Simulation summary

An O atom (bonded to 4 In; 3.16 Å from the defect) at interstitial H (charge -1; as H on metal; nearest metals In at 1.7 Å, In at 3.1 Å, In at 3.1 Å, In at 3.2 Å and In at 3.5 Å) in amorphous-phase In<sub>2</sub>O<sub>3</sub> was studied in r²SCAN (remark: such values missed their lab check; a learned potential made the glass; usually not the lowest form at this charge; includes a lasting rearrangement of the glass), where its ¹⁷O quadrupole coupling constant (C_Q) equals -2.27 MHz and its asymmetry η<sub>Q</sub> of the quadrupole coupling tensor equals 0.33.

Within r²SCAN, an O atom (bonded to 1 Ga and 2 Zn; 2.61 Å from the defect) at interstitial H (charge -1; as a hydroxyl; nearest metals Zn at 2.4 Å, Zn at 2.4 Å, Ga at 2.5 Å, Zn at 2.9 Å and Zn at 3.1 Å) in gallium zinc oxide (amorphous, 1 Ga per 2 Zn) (remark: such values missed their lab check; a learned potential made the glass; metals trap two of the electrons, and in HSE06 such forms are almost never as stable as charge +1; includes a lasting rearrangement of the glass) is found to have a ¹⁷O quadrupole coupling constant (C_Q) of 5.00 MHz and an asymmetry η<sub>Q</sub> of the quadrupole coupling tensor of 0.14.

Within r²SCAN, an O atom (bonded to 1 In and 2 Ga; 3.17 Å from the defect) at an O vacancy (charge 0; the missing O was bonded to 1 In and 2 Ga; nearest metals Ga at 1.6 Å, In at 1.7 Å, Ga at 1.9 Å, Ga at 3.0 Å and Ga at 3.4 Å) in indium gallium oxide (amorphous, 1 In per 2 Ga) (remark: such values missed their lab check; a learned potential made the glass) is found to have a ¹⁷O quadrupole coupling constant (C_Q) of 6.21 MHz and an asymmetry η<sub>Q</sub> of the quadrupole coupling tensor of 0.37.

Within r²SCAN, an O atom (bonded to 3 Ga and 1 Zn at 1.83 to 2.21 Å) in amorphous Ga-Zn oxide (Ga:Zn = 1:1) (defect-free, quenched sample 3) (remark: such values missed their lab check; a learned potential made the glass; the sign means little, as η is near 1) is found to have a ¹⁷O quadrupole coupling constant (C_Q) of -3.02 MHz and an asymmetry η<sub>Q</sub> of the quadrupole coupling tensor of 0.93.

Within r²SCAN, an O atom (bonded to 1 In and 2 Ga; to 2 In and 2 Ga without the defect; 3.63 Å from the defect) at interstitial H (charge -1; as a hydroxyl; nearest metals Zn at 2.5 Å, In at 2.7 Å, In at 2.8 Å, In at 3.0 Å and Zn at 3.1 Å) in amorphous In-Ga-Zn oxide (In:Ga:Zn = 2:1:2) (remark: such values missed their lab check; a learned potential made the glass; metals trap two of the electrons, and in HSE06 such forms are almost never as stable as charge +1; includes a lasting rearrangement of the glass) is found to have a ¹⁷O quadrupole coupling constant (C_Q) of 4.72 MHz and an asymmetry η<sub>Q</sub> of the quadrupole coupling tensor of 0.61.

Within r²SCAN, an O atom (bonded to 3 In and 1 Ga; to 2 In and 1 Ga without the defect; 2.56 Å from the defect) at an O vacancy holding two H (charge +2; as one H on metal and a hydroxyl; the missing O was bonded to 3 In and 1 Ga; nearest metals Ga at 2.0 Å, In at 2.1 Å, In at 2.2 Å, In at 2.4 Å and In at 3.6 Å) in indium gallium oxide (amorphous, 3 In per 1 Ga) (remark: such values missed their lab check; a learned potential made the glass) is found to have a ¹⁷O quadrupole coupling constant (C_Q) of 2.95 MHz and an asymmetry η<sub>Q</sub> of the quadrupole coupling tensor of 0.66.

An O atom (bonded to 3 In; to 4 In without the defect; 2.36 Å from the defect) at an O vacancy holding one H (charge +1; as H on metal; the missing O was bonded to 3 In; nearest metals In at 1.9 Å, In at 2.1 Å, In at 2.3 Å, In at 3.1 Å and Ga at 3.3 Å) in amorphous InGaZnO_x (In/Ga/Zn molar ratio 2/1/1) was studied in LAK on r²SCAN geometries (remark: such values missed their lab check; a learned potential made the glass), where its ¹⁷O quadrupole coupling constant (C_Q) equals 5.18 MHz.

Within HSE06 on r²SCAN geometries, an O atom (bonded to 1 In and 3 Zn; to 2 In and 3 Zn without the defect; 2.81 Å from the defect) at an O vacancy (charge +2; the missing O was bonded to 1 In and 3 Zn; nearest metals Zn at 1.8 Å, Zn at 2.0 Å, In at 2.7 Å, Zn at 2.7 Å and In at 3.3 Å) in indium zinc oxide (amorphous, 2 In per 1 Zn) (remark: such values missed their lab check; a learned potential made the glass) is found to have a ¹⁷O quadrupole coupling constant (C_Q) of 2.41 MHz.

An O atom (bonded to 1 In and 3 Zn; 2.95 Å from the defect) at an O vacancy (charge +2; the missing O was bonded to 2 In and 2 Zn; nearest metals In at 2.2 Å, Zn at 2.2 Å, In at 2.4 Å, Zn at 2.5 Å and Zn at 3.2 Å) in indium zinc oxide (amorphous, 1 In per 5 Zn) was studied in HSE06 on r²SCAN geometries (remark: such values missed their lab check; a learned potential made the glass; the structure isn't a minimum in HSE06), where its ¹⁷O quadrupole coupling constant (C_Q) equals -1.92 MHz.

An O atom (bonded to 3 In; to 4 In without the defect; 3.05 Å from the defect) at an O vacancy (charge +2; the missing O was bonded to 1 In and 2 Zn; nearest metals In at 2.2 Å, Zn at 2.3 Å, Zn at 2.5 Å, In at 3.2 Å and In at 3.7 Å) in indium zinc oxide (amorphous, 5 In per 1 Zn) was studied in LAK on r²SCAN geometries (remark: such values missed their lab check; a learned potential made the glass), where its ¹⁷O quadrupole coupling constant (C_Q) equals -3.62 MHz.

Within HSE06 on r²SCAN geometries, an O atom (bonded to 1 Ga and 3 Zn; 3.40 Å from the defect) at an O vacancy holding one H (charge -1; as H on metal; the missing O was bonded to 1 Ga and 3 Zn; nearest metals Ga at 1.7 Å, Zn at 1.8 Å, Zn at 2.3 Å, Zn at 2.6 Å and Zn at 3.1 Å) in gallium zinc oxide (amorphous, 1 Ga per 5 Zn) (remark: such values missed their lab check; a learned potential made the glass; it may ionize in a larger cell; metals trap two of the electrons, and in HSE06 such forms are almost never as stable as charge +1) is found to have a ¹⁷O quadrupole coupling constant (C_Q) of 2.98 MHz.

Within HSE06 on r²SCAN geometries, an O atom (bonded to 3 Ga at 1.83 to 1.91 Å) (the lower in coupling of 2 such) in indium gallium oxide (amorphous, 1 In per 5 Ga) (pristine structure from quench run 7) (remark: such values missed their lab check; a learned potential made the glass) is found to have a ¹⁷O quadrupole coupling constant (C_Q) of 4.83 MHz.